Calculated properties

| Formula | Space group | Case | Method | Remark | Result | experiment |
|---|---|---|---|---|---|---|
| Mn2Co | I4/mmm, #139 | - | r2SCAN + SOC | - | magnetocrystalline anisotropy coefficient -1.73 MJ/m³; magnetic anisotropy energy (MAE) -0.14 meV per magnetic atom | - |
| KLiTiF6 | P312 | - | DFT (r2SCAN) | - | per-axis rms displacement of K atoms from equilibrium at 298 K 0.148 Å; per-axis rms displacement of Li atoms from equilibrium at 298 K 0.153 Å; per-axis rms displacement of Ti atoms from equilibrium at 298 K 0.118 Å; per-axis rms displacement of F atoms from equilibrium at 298 K 0.157 Å | - |
| Ag4HgGe2S7 | Cc, #9 | Ge vacancy, on the 4a site, fractional coordinates 0.35, 0.33, 0.78 | hybrid DFT (HSE06) | further charges may be stable | (+2/+1) level relative to the valence band maximum 0.70 eV; (+2/+1) level's depth below the conduction band minimum 0.92 eV; (+1/0) level relative to the valence band maximum 0.77 eV; (+1/0) level's depth below the conduction band minimum 0.85 eV; (0/-2) level's depth below the conduction band minimum 0.43 eV | - |
| NaAu(SO4)2 | P21/c, #14 | 197Au Mössbauer spectrum | DFT (r2SCAN) | - | Au quadrupole splitting -0.98 mm/s; Vzz(Au) -8.72 ×10²¹ V/m²; Au quadrupolar asymmetry parameter ηQ 0.61 | - |
| La2NiO4 | I4/mmm | - | DFT (r2SCAN) | - | minimum spin-wave velocity 1.3 km s⁻¹ | - |
| niobium arsenide (001)/calcium manganite (010) | - | - | r2SCAN+rVV10 | this method failed a lab check: work of separation | work of separation per unit area 3.52 J/m2 | - |
| Ge4As2Te7 | R-3m, #166 | - | r2SCAN + SOC | The undoped crystal's own electrons and holes change the coefficient by 10 μV/K or more up to 10¹⁸ per cm³ at 300 K, up to 10¹⁹ at 600 K and up to 10²⁰ at 900 K, and the second set's often at heavier doping and lower temperature too. Those values hang on the gap, and on giving electrons and holes the same relaxation time. r2SCAN can close a real gap | undoped Seebeck coefficient at room temperature 50 μV K⁻¹; undoped Seebeck coefficient at 600 K 84 μV K⁻¹; undoped Seebeck coefficient at 900 K 61 μV K⁻¹ | - |
| BaInPbH | P3m1, #156 | - | r2SCAN+rVV10 | - | DOS at the Fermi level (SOC included) 0.004 per eV per atom | - |
| Mg4CuAu2 | R-3m | - | DFT (r2SCAN) | - | Vzz(Au) 1.50 ×10²¹ V/m²; Au quadrupolar asymmetry parameter ηQ 0.00 | - |
| teepleite (Na2[B(OH)4]Cl) | - | at 300 kelvin | DFT (r2SCAN) | - | frequency at 90% cumulative lattice thermal conductivity for 100 nm grains 223 cm^-1 | - |
| Ag2ICl2 | Immm, #71 | - | r2SCAN+rVV10 | - | visible transmittance T_vis at a film thickness of 10 nm 81 % | - |
| interface between HfGe and AlGaSb2(001) | - | - | r2SCAN with HSE06 band edges | this method failed its lab check | Ec − EF at the interface 0.44 eV; EF − Ev at the interface 0.41 eV | - |
| altaite (PbTe) | - | - | HSE06 + SOC | - | mh 0.065 m0; effective density of states at the valence band edge at room temperature 2.2e+18 cm^-3 | hole mass 0.2 m_e (rock salt) |
| Y2Fe3B6 | Cmmm, #65 | - | r2SCAN + SOC | - | orbital magnetic moment of yttrium with spins along [1 −0.12 0] -0.004 μB | - |
| hexagonal antiperovskite Ba3SbN | - | substitutional O impurity at the N site, under the most favorable growth conditions for the defect | r2SCAN+rVV10 with HSE06 band edges | further charges may be stable | E_form at the VBM (q = +1) -1.25 eV; E_form at the VBM (q = 0) 0.17 eV | - |
| UICl3 | C2/m | - | r2SCAN+rVV10 | - | NN U–Cl separation 2.65 Å; NN U–I separation 2.89 Å | - |
| Ba4PtI4 | C2/m, #12 | - | r2SCAN+rVV10 | - | net spin moment 0.00 μ_B/atom | - |
| LiFeI4 | P-42c | - | r2SCAN + SOC | - | I orbital moment for magnetization along the c axis 0.033 μB; orbital magnetic moment of iodine with spins along the a axis 0.032 μB | - |
| Cs2MnSiO4 | Cmc21, #36 | - | r2SCAN + SOC | - | orbital moment μL of Mn for b-axis magnetisation 0.002 μB; Mn orbital moment for magnetization along the c axis 0.001 μB | - |
| (NO2)OsF6 | Cmmm | - | r2SCAN+rVV10 | - | Vzz(Os) -5.64 ×10²¹ V/m²; Os quadrupolar asymmetry parameter ηQ 0.69; magnitude of e²qQ/h at the Os site 117 MHz; highest zero-field quadrupole resonance frequency of the Os nuclei 63.2 MHz; Vzz(N) -0.76 ×10²¹ V/m²; N quadrupolar asymmetry parameter ηQ 0.54 | - |
| Sr2Pt3AuSb4 | P-4m2, #115 | - | DFT (r2SCAN) | - | magnitude of e²qQ/h at the Au site 110 MHz; highest zero-field quadrupole resonance frequency of the Au nuclei 54.9 MHz | - |
| WCr3B2 | Fmm2, #42 | - | r2SCAN + SOC | - | magnetocrystalline anisotropy coefficient 0.49 MJ/m³; magnetic anisotropy energy (MAE) 0.093 meV per magnetic atom | - |
| Li2NbO3 | P-1, #2 | - | DFT (r2SCAN) | - | niobium 4d occupation number per atom 2.9; EF-referenced center of mass of the occupied Nb 4d partial DOS -5.04 eV; oxygen 2p occupation number per atom 5.1; EF-referenced center of mass of the occupied O 2p partial DOS -5.20 eV | - |
| CsCr(NH3)6(ClO4)2Cl2 | R-3, #148 | - | r2SCAN + SOC | - | magnetocrystalline anisotropy coefficient -0.0022 MJ/m³; magnetic anisotropy energy (MAE) -0.0056 meV per magnetic atom | - |